Relaxed structures from a DFT study of Co on Nb's site at the 1/2⟨111⟩ screw dislocation in Nb (Im-3m)

They can include metastable forms and reference structures, such as a clean host or a free molecule. Learned potentials proposed many of the starting structures, and made any amorphous part.

The defect in the dipole's cell (CoNb404), relaxed in PBEsol with the first 222 atoms held:
405
Lattice="20.0833 -20.8592 1.4861 20.0833 20.8592 -1.4861 0 0 8.5031" pbc="T T T"
Nb 20.99 17.399 -1.175
Nb 27.617 10.427 -0.593
Nb 15.645 8.146 -0.403
Nb 23.69 12.772 -0.394
Nb 19.699 5.807 -0.261
Nb 19.711 10.424 -0.332
Nb 19.703 15.042 -0.294
Nb 15.62 3.591 -0.241
Nb 6.013 5.881 -0.106
Nb 15.473 -1.025 0.122
Nb 10.142 3.651 0.221
Nb 10.147 8.156 0.206
Nb 4.822 -1.022 0.353
Nb 26.31 12.783 0.428
Nb 14.277 5.873 0.534
Nb 11.457 -8.085 0.644
Nb 11.462 -3.385 0.558
Nb 18.362 8.129 0.621
Nb 22.372 10.425 0.586
Nb 18.365 12.718 0.604
Nb 22.359 15.099 0.624
Nb 8.775 1.329 0.714
Nb 4.669 3.598 0.686
Nb 18.316 3.533 0.764
Nb 7.535 -5.726 0.917
Nb 14.212 1.311 0.86
Nb 8.76 5.883 1.038
Nb 18.024 -5.757 1.225
Nb 3.562 -3.392 1.203
Nb 7.447 -1.036 1.178
Nb 18.022 -15.104 1.255
Nb 22.016 -12.722 1.275
Nb 18.009 -10.43 1.293
Nb 14.088 -3.372 1.294
Nb 12.903 8.155 1.34
Nb 14.072 -8.076 1.438
Nb 25.001 10.426 1.438
Nb 3.401 1.272 1.47
Nb 12.898 3.611 1.486
Nb 17.011 10.423 1.508
Nb 24.991 15.132 1.475
Nb 17.003 5.857 1.586
Nb 21.045 8.102 1.573
Nb 21.047 12.747 1.558
Nb 10.149 -10.432 1.682
Nb 10.148 -5.739 1.67
Nb 10.145 -1.034 1.655
Nb 20.99 17.399 1.659
Nb 16.892 1.268 1.823
Nb 7.389 3.617 1.793
Nb 20.809 -19.681 2.008
Nb 6.207 -3.37 2.03
Nb 16.736 -3.391 2.119
Nb 12.847 -1.041 2.131
Nb 20.678 -15.047 2.173
Nb 20.67 -10.429 2.211
Nb 11.53 5.879 2.225
Nb 27.617 10.427 2.242
Nb 16.691 -12.777 2.273
Nb 24.733 -12.705 2.3
Nb 16.692 -8.084 2.259
Nb 2.158 -1.094 2.29
Nb 12.761 -5.727 2.421
Nb 6.077 1.315 2.434
Nb 15.645 8.146 2.431
Nb 23.69 12.772 2.44
Nb 12.764 -10.432 2.472
Nb 19.711 10.424 2.502
Nb 19.703 15.042 2.541
Nb 11.511 1.324 2.578
Nb 15.62 3.591 2.593
Nb 19.699 5.807 2.573
Nb 8.84 -8.084 2.707
Nb 6.013 5.881 2.729
Nb 8.831 -3.384 2.768
Nb 15.473 -1.025 2.956
Nb 10.147 8.156 3.04
Nb 19.392 -17.403 3.054
Nb 19.336 -8.107 3.14
Nb 10.142 3.651 3.055
Nb 23.371 -14.994 3.162
Nb 19.334 -12.752 3.156
Nb 15.388 -5.726 3.211
Nb 4.822 -1.022 3.187
Nb 15.38 -10.431 3.275
Nb 26.31 12.783 3.262
Nb 27.473 -12.699 3.39
Nb 11.462 -3.385 3.392
Nb 14.277 5.873 3.369
Nb 22.372 10.425 3.42
Nb 18.365 12.718 3.439
Nb 11.457 -8.085 3.478
Nb 8.775 1.329 3.548
Nb 4.669 3.598 3.52
Nb 18.362 8.129 3.456
Nb 22.359 15.099 3.459
Nb 18.316 3.533 3.599
Nb 14.212 1.311 3.694
Nb 7.535 -5.726 3.752
Nb 8.76 5.883 3.872
Nb 22.059 -17.322 4
Nb 3.562 -3.392 4.038
Nb 7.447 -1.036 4.012
Nb 18.022 -15.104 4.089
Nb 22.016 -12.722 4.109
Nb 18.009 -10.43 4.128
Nb 18.024 -5.757 4.059
Nb 14.088 -3.372 4.128
Nb 12.903 8.155 4.175
Nb 14.072 -8.076 4.272
Nb 3.401 1.272 4.305
Nb 12.898 3.611 4.321
Nb 17.011 10.423 4.342
Nb 25.001 10.426 4.272
Nb 24.991 15.132 4.309
Nb 17.003 5.857 4.421
Nb 21.044 8.102 4.407
Nb 21.047 12.747 4.392
Nb 10.149 -10.432 4.517
Nb 10.148 -5.739 4.504
Nb 10.145 -1.034 4.489
Nb 20.99 17.399 4.494
Nb 7.389 3.617 4.627
Nb 16.892 1.268 4.657
Nb 20.809 -19.681 4.843
Nb 6.207 -3.37 4.864
Nb 20.678 -15.047 5.007
Nb 20.67 -10.429 5.046
Nb 16.736 -3.391 4.953
Nb 12.847 -1.041 4.966
Nb 16.691 -12.777 5.107
Nb 24.733 -12.705 5.135
Nb 16.692 -8.084 5.093
Nb 2.158 -1.094 5.124
Nb 11.53 5.879 5.059
Nb 27.617 10.427 5.076
Nb 12.764 -10.432 5.306
Nb 12.761 -5.727 5.255
Nb 6.077 1.315 5.268
Nb 15.645 8.146 5.265
Nb 19.711 10.424 5.336
Nb 23.69 12.772 5.275
Nb 11.511 1.324 5.412
Nb 15.62 3.591 5.428
Nb 19.699 5.807 5.407
Nb 19.703 15.042 5.375
Nb 8.84 -8.084 5.541
Nb 8.831 -3.384 5.602
Nb 6.013 5.881 5.563
Nb 15.473 -1.025 5.79
Nb 19.392 -17.404 5.888
Nb 10.142 3.651 5.89
Nb 10.147 8.156 5.874
Nb 23.371 -14.994 5.996
Nb 19.334 -12.752 5.99
Nb 19.336 -8.107 5.975
Nb 15.388 -5.726 6.045
Nb 4.822 -1.022 6.022
Nb 15.38 -10.431 6.11
Nb 26.31 12.783 6.096
Nb 27.473 -12.699 6.225
Nb 11.462 -3.385 6.226
Nb 14.277 5.873 6.203
Nb 11.457 -8.085 6.313
Nb 18.362 8.129 6.29
Nb 22.372 10.425 6.254
Nb 18.365 12.718 6.273
Nb 22.359 15.099 6.293
Nb 8.775 1.329 6.382
Nb 18.316 3.533 6.433
Nb 4.669 3.598 6.355
Nb 14.212 1.311 6.529
Nb 7.535 -5.726 6.586
Nb 8.76 5.883 6.706
Nb 22.059 -17.322 6.834
Nb 7.447 -1.036 6.847
Nb 18.022 -15.104 6.923
Nb 22.016 -12.722 6.943
Nb 18.024 -5.757 6.894
Nb 3.562 -3.392 6.872
Nb 18.009 -10.43 6.962
Nb 14.088 -3.372 6.962
Nb 12.903 8.155 7.009
Nb 14.072 -8.075 7.106
Nb 3.401 1.272 7.139
Nb 25.001 10.426 7.107
Nb 24.991 15.132 7.143
Nb 12.898 3.611 7.155
Nb 21.045 8.102 7.242
Nb 17.011 10.423 7.177
Nb 21.047 12.747 7.226
Nb 10.148 -5.739 7.339
Nb 10.145 -1.034 7.324
Nb 17.003 5.857 7.255
Nb 10.149 -10.432 7.351
Nb 16.892 1.268 7.491
Nb 7.389 3.617 7.461
Nb 20.809 -19.681 7.677
Nb 6.207 -3.37 7.699
Nb 20.678 -15.047 7.841
Nb 16.736 -3.391 7.787
Nb 12.847 -1.041 7.8
Nb 16.691 -12.777 7.942
Nb 20.67 -10.429 7.88
Nb 16.692 -8.084 7.927
Nb 11.53 5.879 7.894
Nb 24.733 -12.705 7.969
Nb 2.158 -1.094 7.958
Nb 12.764 -10.432 8.14
Nb 12.761 -5.727 8.089
Nb 6.077 1.315 8.103
Nb 11.511 1.324 8.247
Nb 8.84 -8.084 8.375
Nb 8.831 -3.384 8.437
Nb 19.392 -17.403 8.723
Nb 23.371 -14.994 8.831
Nb 19.334 -12.752 8.824
Nb 19.336 -8.107 8.809
Nb 15.38 -10.431 8.944
Nb 15.388 -5.726 8.88
Nb 27.473 -12.699 9.059
Nb 22.059 -17.322 9.669
Nb 11.526 10.427 -0.651
Nb 23.689 8.081 -0.384
Nb 15.648 12.705 -0.421
Nb 34.161 3.351 -0.158
Nb 19.579 1.175 -0.072
Nb 19.569 19.678 -0.125
Nb 30.187 0.936 0.195
Nb 30.231 5.71 0.198
Nb 27.515 -3.564 0.409
Nb 36.971 -1.273 0.413
Nb 26.309 8.071 0.437
Nb 14.278 10.428 0.452
Nb 26.299 3.36 0.553
Nb 22.359 5.753 0.648
Nb 32.888 1.018 0.701
Nb 36.812 3.381 0.675
Nb 18.318 17.32 0.716
Nb 22.264 1.082 0.85
Nb 31.621 -5.884 0.854
Nb 32.842 5.71 0.949
Nb 18.146 -1.094 1.015
Nb 22.082 -3.53 1.121
Nb 26.196 -1.321 1.053
Nb 35.702 -3.59 1.199
Nb 31.572 -1.358 1.161
Nb 28.924 8.07 1.228
Nb 22.022 -8.13 1.263
Nb 28.913 3.34 1.275
Nb 12.909 12.695 1.332
Nb 14.07 -12.793 1.448
Nb 26.104 -10.425 1.434
Nb 26.12 -5.871 1.368
Nb 35.545 1.012 1.528
Nb 24.993 5.724 1.492
Nb 17.004 14.996 1.554
Nb 30.234 -8.156 1.684
Nb 30.257 -3.672 1.726
Nb 24.928 1.02 1.73
Nb 20.995 3.449 1.699
Nb 20.822 -1.183 1.942
Nb 31.539 3.367 1.93
Nb 34.361 -5.879 1.991
Nb 31.54 8.072 2
Nb 20.69 -5.809 2.144
Nb 24.792 -3.586 2.137
Nb 28.865 -1.338 2.125
Nb 11.528 10.424 2.183
Nb 24.742 -8.143 2.295
Nb 34.294 -1.316 2.291
Nb 27.617 5.715 2.27
Nb 38.217 1.089 2.427
Nb 23.689 8.081 2.45
Nb 15.652 12.702 2.413
Nb 28.854 -10.427 2.539
Nb 28.856 -5.875 2.519
Nb 27.538 1.049 2.494
Nb 23.648 3.392 2.578
Nb 34.163 3.353 2.673
Nb 19.57 19.677 2.709
Nb 19.575 1.176 2.762
Nb 32.983 -3.612 2.933
Nb 23.499 -1.271 2.897
Nb 19.399 -3.457 3.006
Nb 30.215 1.002 3.035
Nb 30.231 5.723 3.029
Nb 23.389 -5.85 3.136
Nb 15.387 -15.144 3.234
Nb 23.372 -10.423 3.21
Nb 36.974 -1.274 3.249
Nb 27.506 -3.59 3.261
Nb 26.311 8.075 3.271
Nb 14.279 10.425 3.288
Nb 27.484 -8.152 3.39
Nb 26.288 3.38 3.39
Nb 32.916 1.019 3.533
Nb 36.816 3.384 3.509
Nb 22.354 5.754 3.483
Nb 18.316 17.319 3.553
Nb 31.623 -5.89 3.702
Nb 22.254 1.087 3.687
Nb 18.142 -1.094 3.849
Nb 32.845 5.714 3.786
Nb 26.201 -1.308 3.886
Nb 35.701 -3.597 4.034
Nb 22.077 -3.534 3.957
Nb 31.558 -1.337 4.001
Nb 22.022 -8.127 4.099
Nb 28.922 3.384 4.121
Nb 28.926 8.073 4.063
Nb 26.114 -5.869 4.195
Nb 12.908 12.698 4.161
Nb 14.07 -12.793 4.282
Nb 26.104 -10.424 4.271
Nb 24.992 5.727 4.321
Nb 35.544 1.014 4.365
Nb 17.003 14.994 4.388
Nb 30.238 -8.161 4.52
Nb 20.99 3.449 4.535
Nb 30.235 -3.623 4.556
Nb 24.907 1.026 4.569
Nb 34.362 -5.881 4.828
Nb 20.818 -1.184 4.777
Nb 31.547 3.372 4.756
Nb 31.542 8.074 4.836
Nb 20.689 -5.807 4.978
Nb 24.783 -3.568 4.981
Nb 11.528 10.427 5.019
Nb 24.743 -8.14 5.129
Nb 34.289 -1.319 5.114
Nb 27.624 5.718 5.113
Nb 28.862 -1.332 5.206
Nb 15.648 12.703 5.248
Nb 27.52 1.089 5.308
Nb 38.217 1.089 5.262
Nb 23.691 8.077 5.286
Nb 28.856 -10.425 5.376
Nb 28.865 -5.866 5.353
Nb 23.65 3.384 5.417
Nb 34.165 3.357 5.511
Nb 19.568 19.677 5.544
Nb 19.574 1.175 5.599
Nb 23.5 -1.263 5.724
Nb 32.964 -3.605 5.775
Nb 19.395 -3.457 5.842
Nb 30.226 1.028 5.859
Nb 30.239 5.717 5.869
Nb 23.374 -10.42 6.043
Nb 23.394 -5.848 5.971
Nb 15.389 -15.143 6.068
Nb 27.505 -3.604 6.1
Nb 36.969 -1.273 6.087
Nb 26.314 8.068 6.107
Nb 14.28 10.423 6.12
Nb 27.485 -8.144 6.227
Nb 26.297 3.372 6.24
Nb 36.812 3.383 6.344
Nb 22.359 5.749 6.318
Nb 32.907 1.001 6.366
Nb 18.316 17.32 6.386
Nb 31.621 -5.887 6.531
Nb 22.255 1.08 6.524
Nb 32.846 5.715 6.622
Nb 26.245 -1.324 6.741
Nb 18.142 -1.093 6.684
Nb 22.076 -3.531 6.786
Nb 31.526 -1.346 6.842
Nb 22.022 -8.128 6.932
Nb 35.696 -3.59 6.866
Nb 28.928 8.073 6.897
Nb 26.124 -5.854 7.042
Nb 28.924 3.348 6.969
Nb 12.907 12.699 7
Nb 14.071 -12.792 7.116
Nb 26.105 -10.421 7.104
Nb 35.538 1.014 7.2
Nb 24.999 5.714 7.16
Nb 17.005 14.995 7.222
Nb 30.237 -8.156 7.355
Nb 30.212 -3.591 7.4
Nb 24.946 1.016 7.41
Nb 20.994 3.448 7.37
Nb 20.823 -1.186 7.614
Nb 31.539 3.349 7.607
Nb 34.362 -5.879 7.658
Nb 31.54 8.073 7.669
Nb 20.689 -5.809 7.813
Nb 24.78 -3.585 7.81
Nb 34.269 -1.316 7.95
Nb 27.624 5.713 7.948
Nb 24.742 -8.139 7.961
Co 28.858 -1.491 7.981
Nb 27.613 0.912 8.142
Nb 38.215 1.088 8.096
Nb 28.855 -10.425 8.209
Nb 28.865 -5.859 8.183
Nb 23.658 3.381 8.248
Nb 32.976 -3.61 8.595
Nb 23.521 -1.273 8.552
Nb 19.4 -3.458 8.676
Nb 23.39 -5.854 8.809
Nb 15.386 -15.145 8.903
Nb 23.372 -10.424 8.878
Nb 27.48 -8.151 9.057

The defect in the dipole's cell (CoNb404), relaxed in PBEsol with the first 222 atoms held:
405
Lattice="20.0833 -20.8592 1.4861 20.0833 20.8592 -1.4861 0 0 8.5031" pbc="T T T"
Nb 34.175 3.365 -0.151
Nb 6.013 5.881 -0.106
Nb 15.473 -1.025 0.122
Nb 30.237 1.029 0.224
Nb 10.142 3.651 0.221
Nb 30.234 5.734 0.209
Nb 27.484 -3.616 0.392
Nb 11.457 -8.085 0.644
Nb 11.462 -3.385 0.558
Nb 32.935 1.031 0.701
Nb 8.775 1.329 0.714
Nb 36.821 3.387 0.676
Nb 4.669 3.598 0.686
Nb 26.17 -1.316 1.019
Nb 18.139 -1.093 1.017
Nb 32.847 5.721 0.962
Nb 8.76 5.883 1.038
Nb 22.065 -3.538 1.114
Nb 18.024 -5.757 1.225
Nb 31.607 -1.334 1.165
Nb 7.447 -1.036 1.178
Nb 18.022 -15.104 1.255
Nb 22.016 -12.722 1.275
Nb 18.009 -10.43 1.293
Nb 22.019 -8.134 1.258
Nb 26.105 -5.878 1.344
Nb 14.088 -3.372 1.294
Nb 28.92 3.38 1.321
Nb 26.103 -10.428 1.428
Nb 14.072 -8.076 1.438
Nb 14.071 -12.788 1.451
Nb 35.56 1.017 1.526
Nb 3.401 1.272 1.47
Nb 10.148 -5.739 1.67
Nb 30.24 -3.655 1.658
Nb 10.145 -1.034 1.655
Nb 7.389 3.617 1.793
Nb 20.811 -1.182 1.946
Nb 31.551 3.379 1.945
Nb 20.809 -19.681 2.008
Nb 31.542 8.079 2.007
Nb 20.682 -5.812 2.14
Nb 24.762 -3.595 2.12
Nb 16.736 -3.391 2.119
Nb 28.871 -1.329 2.136
Nb 12.847 -1.041 2.131
Nb 20.678 -15.047 2.173
Nb 20.67 -10.429 2.211
Nb 16.691 -12.777 2.273
Nb 24.733 -12.705 2.3
Nb 24.736 -8.151 2.282
Nb 16.692 -8.084 2.259
Nb 12.761 -5.727 2.421
Nb 38.224 1.089 2.424
Nb 6.077 1.315 2.434
Nb 12.764 -10.432 2.472
Nb 28.852 -5.884 2.488
Nb 27.535 1.036 2.581
Nb 11.511 1.324 2.578
Nb 34.175 3.365 2.683
Nb 6.013 5.881 2.729
Nb 8.831 -3.384 2.768
Nb 23.49 -1.273 2.89
Nb 19.394 -3.457 3.008
Nb 15.473 -1.025 2.956
Nb 30.234 5.734 3.043
Nb 19.392 -17.403 3.054
Nb 19.336 -8.107 3.14
Nb 23.378 -5.862 3.127
Nb 30.237 1.029 3.058
Nb 10.142 3.651 3.055
Nb 15.39 -15.137 3.239
Nb 23.371 -14.994 3.162
Nb 19.334 -12.752 3.156
Nb 23.37 -10.428 3.205
Nb 15.388 -5.726 3.211
Nb 27.484 -3.616 3.227
Nb 15.38 -10.431 3.275
Nb 27.473 -12.699 3.39
Nb 27.478 -8.159 3.373
Nb 11.462 -3.385 3.392
Nb 11.457 -8.085 3.478
Nb 32.935 1.031 3.535
Nb 8.775 1.329 3.548
Nb 36.821 3.387 3.51
Nb 4.669 3.598 3.52
Nb 32.847 5.721 3.796
Nb 22.065 -3.538 3.949
Nb 26.17 -1.316 3.853
Nb 18.139 -1.093 3.851
Nb 8.76 5.883 3.872
Nb 22.059 -17.322 4
Nb 31.607 -1.334 3.999
Nb 7.447 -1.036 4.012
Nb 18.022 -15.104 4.089
Nb 22.016 -12.722 4.109
Nb 18.009 -10.43 4.128
Nb 22.019 -8.134 4.092
Nb 18.024 -5.757 4.059
Nb 14.088 -3.372 4.128
Nb 26.105 -5.878 4.179
Nb 28.92 3.38 4.155
Nb 14.071 -12.788 4.286
Nb 26.103 -10.428 4.262
Nb 14.072 -8.076 4.272
Nb 3.401 1.272 4.305
Nb 35.56 1.017 4.36
Nb 10.148 -5.739 4.504
Nb 30.24 -3.655 4.492
Nb 10.145 -1.034 4.489
Nb 7.389 3.617 4.627
Nb 20.809 -19.681 4.843
Nb 20.811 -1.182 4.78
Nb 31.551 3.379 4.78
Nb 31.542 8.079 4.841
Nb 20.678 -15.047 5.007
Nb 20.67 -10.429 5.046
Nb 20.682 -5.812 4.975
Nb 24.762 -3.596 4.954
Nb 16.736 -3.391 4.953
Nb 28.871 -1.329 4.97
Nb 12.847 -1.041 4.966
Nb 16.691 -12.777 5.107
Nb 24.733 -12.705 5.135
Nb 24.736 -8.151 5.116
Nb 16.692 -8.084 5.093
Nb 12.764 -10.432 5.306
Nb 28.852 -5.884 5.322
Nb 12.761 -5.727 5.255
Nb 38.224 1.089 5.258
Nb 6.077 1.315 5.268
Nb 27.535 1.036 5.416
Nb 11.511 1.324 5.412
Nb 34.175 3.365 5.518
Nb 8.831 -3.384 5.602
Nb 6.013 5.881 5.563
Nb 23.49 -1.273 5.725
Nb 19.394 -3.457 5.843
Nb 15.473 -1.025 5.79
Nb 19.392 -17.404 5.888
Nb 30.237 1.029 5.892
Nb 10.142 3.651 5.89
Nb 30.234 5.734 5.878
Nb 23.371 -14.994 5.996
Nb 19.334 -12.752 5.99
Nb 23.37 -10.427 6.039
Nb 19.336 -8.107 5.975
Nb 23.378 -5.862 5.961
Nb 15.388 -5.726 6.045
Nb 15.39 -15.137 6.073
Nb 15.38 -10.431 6.11
Nb 27.484 -3.616 6.061
Nb 27.473 -12.699 6.225
Nb 27.478 -8.159 6.207
Nb 11.462 -3.385 6.226
Nb 11.457 -8.085 6.313
Nb 36.821 3.387 6.344
Nb 32.935 1.031 6.37
Nb 8.775 1.329 6.382
Nb 4.669 3.598 6.355
Nb 32.847 5.721 6.63
Nb 26.17 -1.316 6.688
Nb 18.139 -1.093 6.686
Nb 8.76 5.883 6.706
Nb 22.059 -17.322 6.834
Nb 22.065 -3.538 6.783
Nb 31.607 -1.334 6.833
Nb 7.447 -1.036 6.847
Nb 18.022 -15.104 6.923
Nb 22.016 -12.722 6.943
Nb 22.019 -8.134 6.926
Nb 18.024 -5.757 6.894
Nb 18.009 -10.43 6.962
Nb 26.105 -5.878 7.013
Nb 14.088 -3.372 6.962
Nb 28.92 3.38 6.99
Nb 14.071 -12.788 7.12
Nb 26.103 -10.428 7.097
Nb 14.072 -8.075 7.106
Nb 3.401 1.272 7.139
Nb 35.56 1.017 7.195
Nb 10.148 -5.739 7.339
Nb 30.24 -3.655 7.327
Nb 10.145 -1.034 7.324
Nb 7.389 3.617 7.461
Nb 20.811 -1.182 7.614
Nb 31.551 3.379 7.614
Nb 20.809 -19.681 7.677
Nb 31.542 8.079 7.675
Nb 20.678 -15.047 7.841
Nb 20.682 -5.812 7.809
Nb 24.762 -3.595 7.789
Nb 16.736 -3.391 7.787
Nb 28.871 -1.329 7.804
Nb 12.847 -1.041 7.8
Nb 16.691 -12.777 7.942
Nb 20.67 -10.429 7.88
Nb 16.692 -8.084 7.927
Nb 24.733 -12.705 7.969
Nb 24.736 -8.151 7.951
Nb 12.764 -10.432 8.14
Nb 12.761 -5.727 8.089
Nb 38.224 1.089 8.092
Nb 6.077 1.315 8.103
Nb 28.852 -5.884 8.157
Nb 11.511 1.324 8.247
Nb 27.535 1.036 8.25
Nb 8.831 -3.384 8.437
Nb 23.49 -1.273 8.559
Nb 19.392 -17.403 8.723
Nb 19.394 -3.457 8.677
Nb 23.371 -14.994 8.831
Nb 19.334 -12.752 8.824
Nb 19.336 -8.107 8.809
Nb 23.378 -5.862 8.795
Nb 15.39 -15.137 8.907
Nb 15.38 -10.431 8.944
Nb 23.37 -10.427 8.874
Nb 15.388 -5.726 8.88
Nb 27.478 -8.159 9.042
Nb 27.473 -12.699 9.059
Nb 22.059 -17.322 9.669
Nb 20.988 17.39 -1.177
Nb 11.532 10.426 -0.658
Nb 27.608 10.428 -0.589
Nb 23.662 8.09 -0.377
Nb 15.667 8.162 -0.4
Nb 15.67 12.685 -0.417
Nb 23.663 12.762 -0.391
Nb 19.702 5.836 -0.259
Nb 19.71 10.424 -0.268
Nb 19.707 15.014 -0.29
Nb 15.624 3.598 -0.239
Nb 19.572 1.184 -0.068
Nb 19.574 19.67 -0.13
Nb 10.15 8.156 0.205
Nb 36.983 -1.281 0.411
Nb 4.822 -1.024 0.351
Nb 26.294 8.078 0.444
Nb 14.287 10.424 0.448
Nb 26.294 12.777 0.431
Nb 14.289 5.881 0.536
Nb 26.291 3.371 0.584
Nb 18.375 8.155 0.634
Nb 22.343 10.425 0.594
Nb 18.379 12.693 0.618
Nb 22.353 15.091 0.622
Nb 22.351 5.761 0.651
Nb 18.326 17.302 0.714
Nb 31.627 -5.892 0.842
Nb 18.32 3.549 0.765
Nb 7.529 -5.729 0.919
Nb 22.242 1.092 0.861
Nb 14.215 1.315 0.861
Nb 35.718 -3.61 1.196
Nb 3.558 -3.398 1.199
Nb 28.918 8.08 1.238
Nb 12.914 8.16 1.336
Nb 12.919 12.69 1.319
Nb 24.971 10.427 1.45
Nb 12.9 3.615 1.488
Nb 24.983 5.729 1.499
Nb 17.067 10.423 1.524
Nb 24.981 15.125 1.471
Nb 17.018 5.882 1.595
Nb 21.008 8.157 1.587
Nb 21.011 12.694 1.573
Nb 17.025 14.964 1.562
Nb 10.143 -10.432 1.685
Nb 30.238 -8.16 1.673
Nb 20.988 3.464 1.699
Nb 20.991 17.388 1.654
Nb 24.908 1.023 1.755
Nb 16.894 1.274 1.825
Nb 34.381 -5.893 1.988
Nb 6.205 -3.374 2.029
Nb 11.537 5.883 2.226
Nb 11.536 10.425 2.18
Nb 27.609 10.427 2.244
Nb 34.308 -1.325 2.28
Nb 2.158 -1.097 2.289
Nb 27.615 5.727 2.293
Nb 15.662 8.157 2.429
Nb 15.665 12.688 2.411
Nb 23.666 12.761 2.437
Nb 28.858 -10.43 2.532
Nb 23.666 8.091 2.452
Co 19.71 10.424 2.5
Nb 19.701 15.02 2.538
Nb 23.641 3.395 2.593
Nb 15.624 3.598 2.593
Nb 19.697 5.83 2.569
Nb 8.834 -8.084 2.709
Nb 19.573 19.669 2.704
Nb 19.571 1.185 2.766
Nb 32.996 -3.626 2.923
Nb 10.152 8.156 3.039
Nb 36.983 -1.282 3.245
Nb 4.822 -1.025 3.185
Nb 26.298 8.079 3.28
Nb 14.304 10.424 3.279
Nb 26.299 12.776 3.266
Nb 26.29 3.373 3.417
Nb 14.288 5.877 3.373
Nb 18.395 8.194 3.431
Nb 22.292 10.425 3.395
Nb 18.398 12.653 3.415
Nb 22.345 15.075 3.45
Nb 22.344 5.776 3.478
Nb 18.316 3.546 3.601
Nb 18.322 17.304 3.55
Nb 31.628 -5.891 3.677
Nb 22.24 1.094 3.694
Nb 14.213 1.313 3.696
Nb 7.529 -5.73 3.752
Nb 35.718 -3.61 4.028
Nb 3.558 -3.4 4.037
Nb 28.921 8.081 4.071
Nb 12.918 8.16 4.172
Nb 12.922 12.69 4.155
Nb 12.899 3.613 4.322
Nb 24.98 5.734 4.334
Nb 17.039 10.423 4.329
Nb 24.986 10.427 4.271
Nb 24.979 15.119 4.306
Nb 17.009 5.868 4.419
Nb 21.029 8.125 4.394
Nb 21.031 12.726 4.379
Nb 17.016 14.979 4.385
Nb 10.148 -10.432 4.52
Nb 30.24 -8.161 4.506
Nb 20.985 3.469 4.535
Nb 20.988 17.383 4.49
Nb 24.906 1.025 4.59
Nb 16.893 1.272 4.658
Nb 34.38 -5.889 4.824
Nb 6.204 -3.376 4.862
Nb 11.534 10.426 5.011
Nb 34.306 -1.322 5.116
Nb 2.156 -1.099 5.122
Nb 27.615 5.728 5.127
Nb 11.536 5.882 5.06
Nb 27.609 10.428 5.079
Nb 15.676 12.69 5.239
Nb 23.667 8.102 5.281
Nb 15.674 8.156 5.256
Nb 19.71 10.425 5.276
Nb 23.667 12.75 5.267
Nb 28.859 -10.43 5.367
Nb 23.642 3.394 5.425
Nb 15.622 3.596 5.429
Nb 19.693 5.836 5.399
Nb 19.696 15.014 5.367
Nb 8.837 -8.085 5.543
Nb 19.572 19.669 5.538
Nb 19.569 1.185 5.601
Nb 32.995 -3.623 5.757
Nb 10.153 8.157 5.872
Nb 4.82 -1.027 6.02
Nb 36.982 -1.28 6.079
Nb 26.3 8.074 6.111
Nb 14.285 10.424 6.123
Nb 26.301 12.781 6.097
Nb 14.285 5.879 6.203
Nb 26.291 3.372 6.251
Nb 22.356 5.757 6.325
Nb 18.374 8.153 6.294
Nb 22.344 10.425 6.259
Nb 18.377 12.695 6.278
Nb 22.358 15.095 6.296
Nb 18.319 3.546 6.433
Nb 18.325 17.305 6.383
Nb 31.628 -5.889 6.511
Nb 22.241 1.092 6.527
Nb 14.213 1.311 6.531
Nb 7.53 -5.731 6.586
Nb 35.716 -3.607 6.864
Nb 3.559 -3.399 6.869
Nb 28.921 8.081 6.908
Nb 12.916 8.158 7.006
Nb 12.92 12.692 6.989
Nb 24.997 10.427 7.101
Nb 24.984 15.123 7.141
Nb 12.9 3.614 7.158
Nb 24.985 5.731 7.169
Nb 17.006 5.861 7.249
Nb 21.03 8.123 7.234
Nb 17.035 10.423 7.171
Nb 21.033 12.727 7.219
Nb 17.013 14.986 7.216
Nb 30.24 -8.161 7.34
Nb 10.147 -10.432 7.353
Nb 24.908 1.022 7.424
Nb 20.986 3.461 7.372
Nb 16.894 1.274 7.494
Nb 34.377 -5.89 7.654
Nb 6.204 -3.375 7.696
Nb 11.536 5.884 7.894
Nb 34.306 -1.321 7.95
Nb 2.157 -1.097 7.955
Nb 27.614 5.726 7.962
Nb 28.857 -10.43 8.2
Nb 23.642 3.394 8.259
Nb 8.837 -8.084 8.38
Nb 32.996 -3.625 8.593
